{"formula": "TiNbAl2", "sg": "Pmn2_1", "xc": "HSE06 hybrid DFT", "computed bandgap [eV]": 0.00}
{"formula": "KRhTe2", "sg": "P-3m1", "xc": "r2SCAN meta-GGA", "orientationally averaged effective hole mass (harmonic average) [m0]": 0.651}